HSE06 on r2SCAN geometries run on amorphous phase of InGaZnO4 (3 K/ps quench), O atom (bonded to 1 In, 1 Ga and 1 Zn at 1.83 to 2.05 Å), defect-free, quenched sample 3 (remark: such values missed their lab check; a learned potential made the glass) finished: C_Q (e²qQ/h) of ¹⁷O = 6.12 MHz
r²SCAN run on amorphous In-Zn mixed oxide with a molar In-to-Zn ratio of 1:1, O atom (bonded to 2 In and 2 Zn; 3.19 Å from the defect) at interstitial H (charge +1; as a hydroxyl; nearest metals In at 2.3 Å, Zn at 2.5 Å, In at 2.6 Å, In at 2.6 Å and In at 2.9 Å) (remark: such values missed their lab check; a learned potential made the glass) finished: C_Q (e²qQ/h) of ¹⁷O = 1.11 MHz, quadrupolar asymmetry parameter ηQ = 0.86
r²SCAN run on a-InGaZnO (In:Ga:Zn = 3:1:2), O atom (of a hydroxyl; neighbours In at 2.11 Å (which has 5 O), In at 2.14 Å (6 O); H at 0.988 Å; 0.99 Å from the defect) at interstitial H (charge +1; as a hydroxyl; nearest metals In at 2.4 Å, In at 2.6 Å, In at 2.8 Å, In at 2.9 Å and In at 3.4 Å) (remark: such values missed their lab check; a learned potential made the glass; the sign means little, as η is near 1) finished: C_Q (e²qQ/h) of ¹⁷O = -4.36 MHz, quadrupolar asymmetry parameter ηQ = 0.83
HSE06 on r2SCAN geometries run on a-InGaZnO (In:Ga:Zn = 4:2:3), O atom (bonded to 2 In and 1 Ga; 3.29 Å from the defect) at interstitial H (charge -1; as a hydroxyl; nearest metals Zn at 2.4 Å, Zn at 2.4 Å, Ga at 2.5 Å, Zn at 2.6 Å and Ga at 2.8 Å) (remark: such values missed their lab check; a learned potential made the glass; it may ionize in a larger cell; metals trap two of the electrons, and in HSE06 such forms are almost never as stable as charge +1) finished: C_Q (e²qQ/h) of ¹⁷O = 4.17 MHz
HSE06 on r2SCAN geometries run on a-InGaZnO (In:Ga:Zn = 5:1:6), O atom (bonded to 1 In and 3 Zn; 3.38 Å from the defect) at an O vacancy (charge 0; the missing O was bonded to 1 In, 1 Ga and 2 Zn; nearest metals Ga at 1.7 Å, In at 1.8 Å, Zn at 1.9 Å, Zn at 2.8 Å and Zn at 2.9 Å) (remark: such values missed their lab check; a learned potential made the glass) finished: C_Q (e²qQ/h) of ¹⁷O = 2.74 MHz
r²SCAN run on amorphous In-Zn oxide (In:Zn = 1:3), O atom (neighbours Zn at 2.02 Å (which has 4 O), Zn at 2.04 Å (4 O), Zn at 2.05 Å (4 O), In at 2.20 Å (5 O); 2.07 Å from the defect) at an O vacancy (charge +2; the missing O was bonded to 1 In and 3 Zn; nearest metals Zn at 1.9 Å, In at 2.6 Å, Zn at 2.7 Å, Zn at 2.7 Å and Zn at 3.1 Å) (remark: such values missed their lab check; a learned potential made the glass) finished: C_Q (e²qQ/h) of ¹⁷O = -2.91 MHz, quadrupolar asymmetry parameter ηQ = 0.43
r²SCAN run on a-InGaZnO (In:Ga:Zn = 2:1:2), O atom (bonded to 3 In and 1 Ga; 3.11 Å from the defect) at an O vacancy (charge 0; the missing O was bonded to 2 In and 2 Zn; nearest metals In at 2.0 Å, In at 2.2 Å, Zn at 2.6 Å, Zn at 3.1 Å and In at 3.7 Å) (remark: such values missed their lab check; a learned potential made the glass; it may ionize in a larger cell) finished: C_Q (e²qQ/h) of ¹⁷O = 3.06 MHz, quadrupolar asymmetry parameter ηQ = 0.61
HSE06 on r2SCAN geometries run on amorphous Ga-Zn mixed oxide with a molar Ga-to-Zn ratio of 5:1, O atom (bonded to 2 Ga and 1 Zn; 2.88 Å from the defect) at interstitial H (charge -1; as H on metal; nearest metals Ga at 1.7 Å, Ga at 2.0 Å, Ga at 2.5 Å, Zn at 2.9 Å and Ga at 3.1 Å) (remark: such values missed their lab check; a learned potential made the glass; usually not the lowest form at this charge) finished: C_Q (e²qQ/h) of ¹⁷O = 3.49 MHz
r²SCAN run on amorphous In-Zn mixed oxide with a molar In-to-Zn ratio of 1:2, O atom (bonded to 2 In and 2 Zn; 2.45 Å from the defect) at interstitial H (charge +1; as a hydroxyl; nearest metals Zn at 2.5 Å, Zn at 2.6 Å, In at 2.6 Å, In at 2.6 Å and Zn at 2.8 Å) (remark: such values missed their lab check; a learned potential made the glass; the sign means little, as η is near 1) finished: C_Q (e²qQ/h) of ¹⁷O = -2.12 MHz, quadrupolar asymmetry parameter ηQ = 0.91
r²SCAN run on a-InGaZnO (In:Ga:Zn = 3:1:1), O atom (bonded to 1 In, 2 Ga and 1 Zn; to 2 Ga and 1 Zn without the defect; 2.73 Å from the defect) at an O vacancy holding one H (charge -1; as H on metal; the missing O was bonded to 2 In and 1 Ga; nearest metals Ga at 1.9 Å, In at 2.2 Å, In at 2.5 Å, In at 3.5 Å and In at 3.7 Å) (remark: such values missed their lab check; a learned potential made the glass; it may ionize in a larger cell; metals trap two of the electrons, and in HSE06 such forms are almost never as stable as charge +1; the sign means little, as η is near 1) finished: C_Q (e²qQ/h) of ¹⁷O = 1.20 MHz, quadrupolar asymmetry parameter ηQ = 0.97
HSE06 on r2SCAN geometries run on amorphous Ga-Zn mixed oxide with a molar Ga-to-Zn ratio of 1:1, O atom (neighbours Ga at 1.83 Å (which has 4 O), Zn at 1.94 Å (4 O), Zn at 2.02 Å (4 O); 3.4 Å from the defect) at an O vacancy (charge 0; the missing O was bonded to 1 Ga and 3 Zn; nearest metals Ga at 1.6 Å, Zn at 1.8 Å, Zn at 2.5 Å, Zn at 2.7 Å and Ga at 3.6 Å) (remark: such values missed their lab check; a learned potential made the glass) finished: C_Q (e²qQ/h) of ¹⁷O = 3.95 MHz, quadrupolar asymmetry parameter ηQ = 0.57
LAK on r2SCAN geometries run on a-InGaZnO (In:Ga:Zn = 10:1:1), O atom (neighbours Ga at 1.93 Å (which has 4 O), In at 2.02 Å (5 O), In at 2.09 Å (5 O); 2.4 Å from the defect) at an O vacancy holding two H (charge 0; as two H on metals; the missing O was bonded to 2 In, 1 Ga and 1 Zn; nearest metals Ga at 2.2 Å, Zn at 2.2 Å, In at 2.2 Å, In at 2.3 Å and In at 3.6 Å) (remark: such values missed their lab check; a learned potential made the glass) finished: C_Q (e²qQ/h) of ¹⁷O = 5.78 MHz, quadrupolar asymmetry parameter ηQ = 0.28
LAK on r2SCAN geometries run on amorphous In-Ga-Zn oxide (In:Ga:Zn = 2:1:1), O atom (bonded to 1 Ga and 2 Zn; to 1 In, 1 Ga and 2 Zn without the defect; 2.64 Å from the defect) at interstitial H (charge -1; as a hydroxyl; nearest metals In at 2.5 Å, Zn at 2.6 Å, Ga at 2.6 Å, In at 2.6 Å and In at 3.0 Å) (remark: such values missed their lab check; a learned potential made the glass; it may ionize in a larger cell; metals trap two of the electrons, and in HSE06 such forms are almost never as stable as charge +1; includes a lasting rearrangement of the glass) finished: C_Q (e²qQ/h) of ¹⁷O = 4.62 MHz
HSE06 on r2SCAN geometries run on amorphous In-Ga oxide (In:Ga = 1:1), O atom (bonded to 3 In and 1 Ga; 3.38 Å from the defect) at interstitial H (charge -1; as H on metal; nearest metals Ga at 1.7 Å, In at 2.0 Å, In at 2.7 Å, Ga at 3.0 Å and In at 3.6 Å) (remark: such values missed their lab check; a learned potential made the glass; usually not the lowest form at this charge) finished: C_Q (e²qQ/h) of ¹⁷O = -1.03 MHz
r²SCAN run on amorphous In-Zn mixed oxide with a molar In-to-Zn ratio of 2:1, O atom (bonded to 3 In and 1 Zn; 3.78 Å from the defect) at an O vacancy holding two H (charge 0; as two H on metals; the missing O was bonded to 2 In and 2 Zn; nearest metals In at 2.1 Å, Zn at 2.2 Å, Zn at 2.3 Å, In at 2.3 Å and Zn at 3.3 Å) (remark: such values missed their lab check; a learned potential made the glass) finished: C_Q (e²qQ/h) of ¹⁷O = -3.02 MHz, quadrupolar asymmetry parameter ηQ = 0.31
LAK on r2SCAN geometries run on amorphous In-Ga mixed oxide with a molar In-to-Ga ratio of 1:2, O atom (bonded to 3 Ga; 2.52 Å from the defect) at interstitial H (charge -1; as H on metal; nearest metals Ga at 1.5 Å, Ga at 2.1 Å, In at 2.8 Å, Ga at 2.8 Å and In at 2.9 Å) (remark: such values missed their lab check; a learned potential made the glass; usually not the lowest form at this charge) finished: C_Q (e²qQ/h) of ¹⁷O = 4.74 MHz